[Mn(SO$_{4}$)$_{2}$(H$_{2}$O)$_{4}$]²⁻ dissolved in water (octahedral, sextet, ligand bound by 2 sulfuryl O; ligand, in any protonation state: sulfate) was studied in ωB97M-V/SMD//B3LYP-D4 with no outer waters, where its partial charge on Mn from IAO population analysis equals 1.44 e, its mean intrinsic atomic orbital (IAO) charge per SO$_{4}$ ligand equals -1.71 e, its average net charge per water ligand from IAO population analysis equals -0.01 e, its partial charge on the most positive H atom from intrinsic atomic orbital analysis equals 0.420 e and its net spin population (α − β) on Mn equals 4.79.